Compound, Space group, Case, Functional, Remark, Result
Al3B3Sb4As2, P3m1, -, HISS, -, average DOS within approximately ±0.4 eV of the Fermi level 0.022 states/eV per atom
U2Fe3Al, P63/mmc, -, DFT (PBEsol), doubtful, crystallographic density D_x 13.08 g cm⁻³; average nearest-neighbor distance 2.522 Å; lattice parameter along the a axis 5.022 Å; unit-cell parameter c 7.793 Å; mean distance d_avg of the 12 nearest atoms from the Fe site 2.681 Å
CuClI, P-1, -, PBEsol+D3(BJ), -, average DOS within approximately ±0.2 eV of the Fermi level 0.590 states/eV per atom
Cs2RuI6, Fm-3m, -, MS2, -, average DOS within approximately ±0.2 eV of the Fermi level 0.755 states/eV per atom; spin polarization near the Fermi level -98.40 %; highest spin moment of any atom 1.393 μB
RuPd5, C2/m, -, DFT (r2SCAN), -, mean distance d_avg of the 12 nearest atoms from the Ru site 2.743 Å
wurtzite GaP, P63mc, sheared by +2.25% between the [1-100] and [11-20] axes, SevenNet-0 (machine-learned potential), -, energy relative to the unstrained structure 0.946 meV/atom; shear stress component 0.651 GPa
Hf2TiSe6, C2/m, +1% uniaxial strain along [010], DFT (LDA), -, average DOS within approximately ±0.2 eV of the Fermi level 0.113 states/eV per atom
MgLi2SiSe4, I-42m, -, DFT (LDA), -, effective mass of electrons 0.21 m_e
FeCoPd4Ni10, C2/m, "+1% uniaxial deformation along [010], cell otherwise fixed", HSE03, -, total magnetic moment per atom 0.9 Bohr magnetons per atom
LaFCl2, R3m, uniaxially strained by +0.5% along [1-100], HSE06+D3, doubtful: two programs disagree under rev-vdW-DF2, calculated smallest direct gap 6.193 eV
YNiCuZn, R3m, -2% uniaxial strain along [11-20], optB88-vdW, -, calculated energy gap 0.0 eV
ScTiFe2C, P4/mmm, keeping the ScMnFe2C lattice, PBEsol+SOC, -, calculated energy gap 0.0 eV